Simulation summary

According to transition-state theory on ωB97M-V//r2SCAN+rVV10 with a CCSD(T) cluster correction, the reaction Si3H8(g) + H* → SiH3* + Si2H6(g) (exchange with a surface group; the molecule's Si atom gives one of its own H atoms to the leaving group, and takes the surface's) at a surface Si atom on H-covered Si(001)-2×1 (2.36 nm² cell) (remark: not checked against measurements) has a log10(k/s⁻¹) from the adsorbed state at 800 °C of 3.3 and a log10(k/s⁻¹) from the adsorbed state at 1000 °C of 4.8.